crystal  case  theory  remark  mean static electronic polarizability [Å³]
gaseous YEt2(OH)  name: diethyl(hydroxo)yttrium  ωB97M-V without VV10//ωB97X-D3(BJ)  not checked against measurements  14.4
gaseous InMe2(iPr-amd)  name: (N,N'-diisopropylacetamidinato)dimethylindium  ωB97M-V without VV10//ωB97X-D3(BJ)  not checked against measurements  26.4
gaseous NbCl5(py)  name: pentachloro(pyridine)niobium  ωB97M-V without VV10//ωB97X-D3(BJ)  not checked against measurements  27.6